DFT results

Calculations on FeScIrO6 (space group P-31c) with r2SCAN+U yield a volume per atom of 10.8 Å³/atom.
Calculations on valence-band holes in AlNbO4 (space group #12) with r2SCAN + spin-orbit coupling (remark: The holes are so heavy that they may hop rather than move in bands, which the calculation assumes) yield a S (300 K, doping 1e+18 cm⁻³) of 722 uV/K, a S (300 K, doping 1e+19 cm⁻³) of 524 uV/K, a S (300 K, doping 1e+20 cm⁻³) of 326 uV/K and a S (300 K, doping 1e+21 cm⁻³) of 130 uV/K.
Calculations on electrons as charge carriers in Sr2TiO4 (space group #14) with HSE06 + spin-orbit coupling yield a (S²σ/τ)_max at T = 300 K of 4.1 ×10¹⁰ W/(m K² s), a (S²σ/τ)_max at T = 600 K of 8.5 ×10¹⁰ W/(m K² s) and a (S²σ/τ)_max at T = 900 K of 13 ×10¹⁰ W/(m K² s).
With r2SCAN, we obtain for alpha-Bi(SeO3)Cl a constant-volume specific heat capacity at 298 K of 0.331 J/g·K.
With r2SCAN + spin-orbit coupling, we obtain for electrons as charge carriers in InAlSeS2 (space group #36) a peak relaxation-time-normalized power factor at 300 K with S at least 100 μV K⁻¹ in absolute value of 2.1 ×10¹⁰ W/(m K² s) and a peak relaxation-time-normalized power factor at 600 K with S at least 100 μV K⁻¹ in absolute value of 16 ×10¹⁰ W/(m K² s).
With r2SCAN, we obtain for Ca(OH)Cl (space group #186) a position of the strongest Raman peak of 3746 cm^-1, a percent area of the most intense Raman band of 38, a differential Raman cross section per unit volume of the strongest line of 55 ×10⁻⁹ per cm per sr, a summed Raman efficiency ΣS_i (all peaks) of 150 ×10⁻⁹ per cm per sr and a ⟨ε_∞⟩ of 2.77.
Calculations on Na4La3CeS8 (space group R-3m) (at 600 K) with r2SCAN+rVV10 yield a median free path of the heat carriers of 10 nm, a median speed of heat-carrying phonons of 2.4 km s⁻¹ and a median relaxation time τ of the heat carriers of 3.9 ps.
With r2SCAN, we obtain for BaCa(BO3)F (space group Cm) a position of the strongest Raman peak of 189 cm^-1, a percent area of the most intense Raman band of 13, a differential Raman cross section per unit volume of the strongest line of 14 ×10⁻⁹ per cm per sr, a summed Raman efficiency ΣS_i (all peaks) of 100 ×10⁻⁹ per cm per sr and a ⟨ε_∞⟩ of 2.81.